Simulation summary

formula, symmetry, functional, remark, mixing enthalpy with respect to P3m1 PdAuAgSn2 and P3m1 PdAuAgIn2 [meV atom⁻¹]
Sn2In4Ag3Au3Pd3, R3, HISS, doubtful: the cell and its end members may not have kept one structure, -23.38